DFT results

Compound; Space group; System; Method; Remark; Result
cubic C; No. 227; V_C–V_C center, charge +1, spin 1/2, about Cs symmetry, nucleus: C with 4 C at 1.54 to 1.56 Å, 4.4 Å from the atom with the most spin; r²SCAN on HSE06 geometries; may be spin-contaminated; Voronoi spin population of the atom -0.023 electrons
antipolar orthorhombic (Pbca) Hf0.5Zr0.5O2 doped with 3.12 cat.% Co, charge-compensated by oxygen vacancies on 1.56% of the O sites; -; relaxed lattice parameters and positions (zero stress), one Zr16Hf15CoO63 SQS, no configurational averaging; r²SCAN+rVV10; not checked against measurements; computed band gap (counting any defect levels) 2.1 eV
gas-phase dissociation SnCl4(PMe3) → SnCl4 + PMe3; -; -; PBE0-D3(BJ)//ωB97X-D3(BJ); not checked against measurements; 0 K bond dissociation energy 1.02 eV
adatom of silicon on the Al3Ta(110) surface terminated by aluminum atoms; -; 1.4 Si atoms per nm², energetically preferred site; RPBE on rescaled rev-vdW-DF2 geometries; "the same calculation in rev-vdW-DF2 missed its lab check on pure metals; metastable, as a structure with a displaced host atom lies lower"; adsorption energy (Si taken from solid Si, negative if exothermic) 0.59 eV
gas-phase reaction In(NEt2)3 → In(NHEt)(NEt2)2 + C2H4; -; -; transition-state theory on CCSD(T)//PBE0-D3(BJ); not checked against measurements; "base-10 logarithm of the high-pressure limiting rate constant (in s⁻¹) at 200 °C -14.6; base-10 logarithm of the high-pressure limiting rate constant (in s⁻¹) at 300 °C -9.7; base-10 logarithm of the high-pressure limiting rate constant (in s⁻¹) at 400 °C -6.2"
SiC; F-43m; B on C's site at the intrinsic stacking fault on (111), charge -1; r²SCAN (VASP); -; "Bader charge of B at the site nearest the fault plane -2.6 e; d_min(B–Si) at the site closest to the fault plane 1.906 Å; off-center displacement of B at the site closest to the fault plane 0.00 Å; Bader charge of B far from the fault -2.6 e; distance from B to its nearest Si neighbor in the bulk-like region far from the fault 1.906 Å; B off-site displacement (far from the fault plane) 0.00 Å"
amorphous Al2O3 with 7.2 OH/nm²; -; reaction O-H* + Hf(MeCp)2Me(OMe) → O-Hf(MeCp)2(OMe)* + CH4 (Hf(MeCp)2Me(OMe) = methoxo(methyl)bis(methylcyclopentadienyl)hafnium), 2.22 nm² periodic slab model; ωB97M-V//r²SCAN+rVV10; "r2SCAN+rVV10 missed its lab check on barriers; one patch of a glass that a learned potential made; the slab has a lower form"; saddle-point energy relative to the isolated reactants -0.77 eV
β-Si3N4(0001), surface coverage 6.0 NH2 nm⁻² and 6.0 NH nm⁻²; -; "reaction N-Hf(C5H5)(NMe2)2* + N2H4 → N-Hf(C5H5)(NMe2)(NHNH2)* + HNMe2 (co-reactant's ligand exchange; following N-H* + HfCp(NMe2)3 → N-Hf(C5H5)(NMe2)2* + HNMe2; the grafted Hf is bonded to one NH of the surface), 1.50 nm² simulation cell"; RPBE//r²SCAN+rVV10; not checked against measurements; "ΔE_ads before reaction (negative if bound) 0.12 eV; ΔE_rxn from the separated reactants to the separated products -0.44 eV; energy of reaction from isolated reactants to isolated products, at the best site identified -0.43 eV; ΔE_rxn from the separated reactants to the adsorbed products, prior to desorption 0.82 eV; energy cost of desorbing the gaseous product from the surface -1.26 eV"
gaseous Co(NO); -; name: nitrosylcobalt; B2GP-PLYP-D3(BJ)//ωB97X-D3(BJ); "not checked against measurements; a ground state's spin is unsure; lacks the spin-orbit correction; a species has a lower electronic state than the one used"; EA_v 1.26 eV
tetragonal Nb3Si2; No. 127; r2SCAN-optimized geometry; PBEsol + Boltzmann transport with a constant mean free path; the same calculation in r2SCAN missed its lab check; "apparent carrier density 1/(e·abs(⟨RH⟩)) at 295 K 2.94 ×10²² cm⁻³; Hall mobility per nanometre of carrier mean free path (T = 295 K) 1.72 cm2/V·s"
Si(100)-(2×1):F with one F per dimer Si atom; -; recoil ejection of F from the surface, T = 0 K, cell area A = 1.18 nm², outward recoil ⊥ surface, outermost F bound to 1 surface Si; r²SCAN; Bader's method divides the host's own bonds unreliably; pre-recoil average Bader net charge of the silicon atoms bonded to it 0.82 e
bare Ru(0001) vs. a-HfO2 (6.7 OH/nm²); -; "initial uptake of bis(ethylcyclopentadienyl)ruthenium after the inhibitor butanal (100 Pa; a layer with a one-molecule gap in each cell wherever it stays), precursor gas at 10 Pa"; transition-state theory on rev-vdW-DF2//r²SCAN+rVV10 (no better than guessing on published processes); "this method missed its lab check on sticking probabilities; first steps on ideal surfaces, not a film's selectivity; one patch of a glass that a learned potential made; this approach missed its lab check on selectivity; uptake on HfO2 is rough; uptake on Ru(0001) may be too high"; "log10 of the relative uptake rate on Ru(0001) versus HfO2 at 150 °C 16.8; log10 of the relative uptake rate on Ru(0001) versus HfO2 at 250 °C 13.8; log10 of the relative uptake rate on Ru(0001) versus HfO2 at 350 °C 11.7"
a-In–Ga–Zn–O with cation ratio In:Ga:Zn = 1:4:1; -; "O atom (bonded to 1 In and 3 Ga; 3.99 Å from the defect) at an O vacancy holding one H (charge +1; as H on metal; the missing O was bonded to 3 Ga; nearest metals Ga at 1.8 Å, Ga at 2.0 Å, Ga at 2.1 Å, Ga at 2.8 Å and Ga at 3.4 Å)"; r²SCAN; "such values missed their lab check; a learned potential made the glass"; "¹⁷O quadrupole coupling constant (C_Q) 2.74 MHz; EFG asymmetry parameter η 0.72"
Si at the coincidence interface of Ru(0001) with Al-terminated α-Al2O3(0001); -; Γ = 1/0.76 atoms/nm², 3:1 interface supercell, twisted by 30°, Al2O3 lattice strained -1.6% and -1.6%; r²SCAN; "not checked against measurements; an idealized interface, with no sites tried inside the Al2O3; the cell's two interfaces act on each other across the thin layer"; segregation energy at the most stable site, relative to a substitutional site in bulk Ru (negative = favorable segregation) -0.58 eV
loss of one CH3CH(CH2)CH3 ligand from Al(CH3CH(CH2)CH3)2(acac)* to form Al(CH3CH(CH2)CH3)(acac)* and CH3CH(CH2)CH3* on the Al/Sc termination of Al3Sc(111); -; acac: acetylacetonate; harmonic transition-state theory on optB88-vdW//rev-vdW-DF2; the same calculation in rev-vdW-DF2 missed its lab check on barriers; "log10(kf/s⁻¹) at 200 °C 1.2; log10(kf/s⁻¹) at 300 °C 3.3; log10(kf/s⁻¹) at 400 °C 4.8; log10 of the reverse reaction rate per site in s⁻¹ at unit coverages and 300 °C 0.4; log10 of the reactive sticking coefficient at 300 °C -2.2"
a-In–Ga–Zn–O with cation ratio In:Ga:Zn = 2:1:1; -; "In atom (bonded to 5 O; 3.30 Å from the defect) at an O vacancy holding two H (charge +2; as one H on metal and a hydroxyl; the missing O was bonded to 3 In and 1 Zn; nearest metals Zn at 1.8 Å, In at 2.1 Å, In at 2.4 Å, In at 2.4 Å and Ga at 3.8 Å)"; r²SCAN; "such values missed their lab check, which had only other elements; a learned potential made the glass"; "¹¹⁵In C_Q 194 MHz; EFG asymmetry parameter η 0.33"
w-Al0.67Sc0.33N:Y with Y at 8.33% of cation sites; -; (0001) growth plane, 0% biaxial strain, one quasi-random Al28Sc16Y4N48 simulation cell, free of domain walls; r²SCAN+rVV10; -; "clamped-ion piezoelectric coefficient e33 -0.49 C/m2; internal-strain contribution to the piezoelectric constant e33 3.09 C/m2; clamped-ion elastic constant C33 345 GPa"
Si(001)-(2×1):H surface with SB steps of the rebonded type, bare only at the reaction site; -; reaction SiHCl3(g) → SiHCl2* + Cl* (dissociative adsorption) at two neighbouring rebonded atoms at a step's foot (bare Ge and bare Ge), 4.73 nm² simulation cell; r²SCAN+rVV10; this method missed its lab check on barriers; "activation barrier from the adsorbed state 0.26 eV; energy of the transition state above the separated reactants -0.13 eV; backward reaction barrier 1.67 eV; energetic span δE, max(Ej − Ei) with state j after state i 0.26 eV"
the reaction CO* → C* + O* on Al-terminated RuAl(100); -; -; optB88-vdW//rev-vdW-DF2; not checked against measurements; reaction energy with each species adsorbed separately -0.59 eV
a-InGaZnO4 (cooling rate 270 K/ps); -; "O atom (bonded to 2 In and 1 Ga; 3.51 Å from the defect) at an O vacancy (charge 0; the missing O was bonded to 2 In and 2 Zn; nearest metals Zn at 1.7 Å, In at 1.9 Å, In at 2.1 Å, Zn at 2.6 Å and Zn at 3.2 Å)"; r²SCAN; "such values missed their lab check; a learned potential made the glass"; "¹⁷O quadrupole coupling constant (C_Q) 5.07 MHz; EFG asymmetry parameter η 0.24"
a-In–Ga–Zn–O with cation ratio In:Ga:Zn = 3:1:2; -; "H atom (of a hydroxyl; nearest O at 0.977 and 3.05 Å; its O has Ga at 1.89 Å (which has 4 O), In at 2.13 Å (5 O)) at interstitial H (charge -1; as a hydroxyl; nearest metals Ga at 2.4 Å, In at 2.6 Å, In at 2.7 Å, Zn at 3.3 Å and In at 3.6 Å)"; LAK on r²SCAN geometries; "such values missed their lab check, which had only other elements; a learned potential made the glass; it may ionize in a larger cell; metals trap two of the electrons, and in HSE06 such forms are almost never as stable as charge +1"; "nuclear quadrupole coupling constant C_Q of ²H 0.265 MHz; EFG asymmetry parameter η 0.10"
isolated neutral Co–Pt atom pair; -; zero of energy at infinitely separated atoms, lowest electronic state obtained; scalar-relativistic r²SCAN; not checked against measurements; "E_int at R = 0.8 Å 419.3 eV; E_int at R = 0.9 Å 245.6 eV"
amorphous In-Ga-Zn oxide (In:Ga:Zn = 2:1:2); -; Zn atom (bonded to 4 O at 1.92 to 2.05 Å), defect-free, quenched sample 1; r²SCAN with semicore states; "such values missed their lab check; a learned potential made the glass"; C_Q(⁶⁷Zn) 20.2 MHz
Ru(0001) surface with a monolayer of hydrogen adsorbed at fcc hollow sites; -; Hf atom (bonded to 4 N, and to 2 Ru of the surface) of intact adsorbed Hf(NMe2)4, adsorbed at an areal density of 0.99/nm²; PBEsol ΔSCF on r²SCAN+rVV10 geometries; "not checked against measurements; partly dissociated, with a bond stretched by over 18%; a bond of the surface opens; less sure for a transition metal in a compound"; core-level Hf 4f7/2 binding-energy shift (relative to Hf bonded to 4 N in gaseous Hf(NMe2)4, after adding the adsorbate-free surface's work function) 0.31 eV